GeBi2SeTe3 in R3m | rev-vdW-DF2 | average volume per atom: 31.2 A^3/atom